DFT-PBEsol gives AlIn$_2$BN$_4$ [I$\bar{4}$] (uniaxial strain ε = +2% along [110]) a calculated E$_g$^dir of 1.360 eV.

ωB97X gives B$_2$NAs [P$\bar{4}$m2] a calculated E$_g$^dir of 5.618 eV.

HLE17 predicts that AlAuHf [F$\bar{4}$3m] has a calculated E$_g$^dir of 0.444 eV.

hybrid DFT (HSE06) gives Sc3GaN4 [I4/mmm] (at 5 GPa) a calculated E$_g$^dir of 1.597 eV.

HLE17 predicts that KHCl$_2$ [I4/mcm] has a calculated E$_g$^dir of 7.280 eV.

PBE0 predicts that MgLi$_2$Br$_4$ [Cmmm] (applied [100]–[001] shear of +1.5%) has a calculated E$_g$^dir of 6.531 eV, an E$_{strain}$ of 0.151 meV/atom and a σ$_{shear}$ of 0.135 GPa.

HSE12 predicts that In$_3$P$_2$As [P3m1] has a calculated E$_g$^dir of 1.280 eV.

DFT-PBEsol gives K$_4$OI$_2$ [I4/mmm] a calculated E$_g$^dir of 1.301 eV.